LaY$_{3}$O$_{6}$ in Ia$\bar{3}$, temperature: 300 by Boltzmann equation in PET-MAD, on a structure that the potential relaxed and DFT didn't → proportion of lattice thermal conductivity due to interband phonon tunnelling at 300 K (Boltzmann transport, machine-learned interatomic potential) 9.46 %, relative weight of the four-phonon channel in the scattering of phonons that carry heat, from MLIP-based Boltzmann transport at 300 K 2.5 %, phonon mean free path at 50% cumulative lattice thermal conductivity at 300 K (BTE, machine-learning potential) 86.8 nm, BTE-calculated a-axis lattice thermal conductivity κ$_{L}$ at T = 300 K using a machine learning potential (MLP) 6.81 W m⁻¹ K⁻¹, κ$_{L}$ along b at 300 K (BTE, MLIP) 6.81 W m⁻¹ K⁻¹, c-axis phonon thermal conductivity κ$_{ph}$ at T = 300 K (Boltzmann transport equation, MLFF) 6.81 W m⁻¹ K⁻¹
AgHg$_{2}$AlTe$_{4}$ in I$\bar{4}$, temperature: 300, bands: hse06, carriers: electrons, doping: 19 by phonons at Γ and the response to a field (r2SCAN) → low-frequency dielectric constant used as input to AMSET 17.1, effective polar optical phonon energy ħω_po 11 meV
NbW3 in R-3m, (12-38) surface by r²SCAN → surface energy per unit area 3.50 J/m2
CuRhO$_{2}$ in P6$_{3}$/mmc by Boltzmann equation in r2SCAN+U → relative contribution of phonon coherences to the lattice thermal conductivity at 300 K (BTE, r2SCAN+U) 1.61 %, lattice thermal conductivity anisotropy κ$_{max}$/κ$_{min}$ at 300 K (r2SCAN+U, BTE) 1.21, κ$_{lat}$ along the lowest-conductivity axis (T = 300 K, BTE, r²SCAN+U) 62.26 W m⁻¹ K⁻¹, mean fractional linewidth ⟨Γ/ω⟩ at T = 300 K from the r2SCAN+U phonon Boltzmann equation 0.66 %, average lattice thermal conductivity at 300 K (r2SCAN+U) 71.1 W m⁻¹ K⁻¹
Ti$_{2}$Rh$_{5}$Ga in Pbam by r²SCAN → magnetic moment 0.00 μ_B/atom
WSeS in P$\bar{6}$m2, temperature: 300 by Boltzmann equation in r2SCAN+D4 → mean κ$_{lat}$ at T = 300 K obtained by solving the phonon Boltzmann equation with r2SCAN force constants 73.50 W m⁻¹ K⁻¹, lattice thermal conductivity along the least conductive direction at 300 K (BTE, r2SCAN) 1.15 W m⁻¹ K⁻¹, ratio of the largest to the smallest principal lattice thermal conductivity at 300 K in r2SCAN with van der Waals interactions 95.1, r2SCAN+vdW average phonon linewidth-to-frequency ratio at 300 K 0.2 %, coherence fraction κ$_{C}$/(κ$_{P}$ + κ$_{C}$) at 300 K from r2SCAN BTE calculations 0.00 %
Ba$_{2}$TbInSe$_{5}$ in Cmc2$_{1}$ by r2SCAN+rVV10, at 0 K, by one route → P$_{sp}$ 27.5 μC/cm2
CaY3CO3 in Pm-3m by r²SCAN → density ρ 5.25 g cm⁻³, decomposition energy (negative if stable) 10 meV atom⁻¹, E$_{coh}$ per atom 6.41 eV/atom, DOS at the Fermi level 0.17 per eV per atom